Simulation summary

Mg2InGe (P2_1/m) by r2SCAN => unscreened Drude plasma energy 5.18 eV, lowest principal unscreened plasma frequency 4.64 eV, lowest-energy plasmon 12.93 eV, total solar absorptance of an opaque surface 35 %, light transmittance τ_v of a 10 nm layer 10 %, width of the energy range where the principal components of Re ε differ in sign 0.00 eV
HoNiAl (P-62m) by r2SCAN => small-sphere absorption in water over the 400–700 nm range 15 μm²/μm³, small-sphere absorption in water over the 700–1350 nm range 6.9 μm²/μm³
DyCo(CN)6 (P6_3/mmc) by r2SCAN => density-of-states mass of conduction electrons 1.7 m0, N_c at 300 K 5.5e+19 cm^-3, gap to the next-higher conduction band 0.05 eV, hole effective mass 4.6 m0, hole DOS effective mass 9.4 m0, 300 K effective density of valence-band states N_V 7.2e+20 cm^-3
ScMg2Cu (Cmcm) by r2SCAN => small-sphere absorption in water over the 400–700 nm range 28 μm²/μm³, small-sphere absorption in water over the 700–1350 nm range 4.1 μm²/μm³
RuPd3Al4 (P4/mmm) by r2SCAN => small-sphere absorption in water over the 400–700 nm range 28 μm²/μm³, small-sphere absorption in water over the 700–1350 nm range 5.6 μm²/μm³
Hf4N3S (P63/mmc) by r2SCAN => interband ε_2 at 0.5 eV 62, interband ε_2 at 0.75 eV 38, interband ε_2 at 1 eV 27, interband ε_2 at 1.25 eV 43, interband ε_2 at 1.5 eV 46, interband ε_2 at 2 eV 25
ScCu2Zn (Fm-3m) by r2SCAN => average volume per atom 14.4 Å³ per atom
(NH3OH)C3H2O2N9 (P1) by r2SCAN+rVV10 => ΔH_f 0.00 eV atom⁻¹